Formula & Symmetry & Case & Functional & Remark & Mean phonon relaxation rate due to defect scattering at 2 THz [ns⁻¹] & Mean phonon relaxation rate due to defect scattering at 3 THz [ns⁻¹] & Mean phonon relaxation rate due to defect scattering at 4 THz [ns⁻¹] & Mean phonon relaxation rate due to defect scattering at 6 THz [ns⁻¹] & Mean phonon relaxation rate due to defect scattering at 8 THz [ns⁻¹] & Mean phonon relaxation rate due to defect scattering at 12 THz [ns⁻¹] \\
\hline
4H-SiC & P6_3mc & Te_C defect, 4H polytype, quasicubic carbon site, +2 charge state, defect density 1 × 10²⁰ cm⁻³, without phonon-electron scattering & PBEsol (partly with r2SCAN force constants) + T-matrix and Boltzmann transport & the same calculation in r2SCAN missed its lab check on dopants that give free carriers; the defect's scattering is probably a little low; from a small supercell, whose images affect the defect strongly & 3.1 & 170 & 510 & 64 & 120 & 140 \\